α-cristobalite SiO2(101) with 4.9 single silanols per nm², etch step (*O)3SiBr + HCl(g) → (*O)3SiCl + HBr(g) (HCl replacing Br), 1.63 nm² cell by r2SCAN+rVV10 → Si-Cl distance at the transition state (a bond that the reaction forms) 2.43 Å, Br-H distance at the transition state (a bond that the reaction forms) 1.68 Å, Cl-H distance at the transition state (a bond that the reaction breaks) 1.53 Å, Si-Br distance at the transition state (a bond that the reaction breaks) 2.72 Å, lower bound on the transition state's imaginary frequency 258 cm-1
Si(111) covered by 1 ML H (one per top Si atom), etch step (*Si)2SiCl2 + HCl(g) → (*Si)SiCl3 + *SiH (HCl breaking the Si-Si back bond; once the site has reacted with 1 HCl), 1.15 nm^2 surface supercell by r2SCAN+rVV10 → Si-Cl distance at the transition state (a bond that the reaction forms) 2.87 Å, Si-H distance at the transition state (a bond that the reaction forms) 1.82 Å, Cl-H distance at the transition state (a bond that the reaction breaks) 1.79 Å, Si-Si distance at the transition state (a bond that the reaction breaks) 2.80 Å, lower bound on the transition state's imaginary frequency 733 cm-1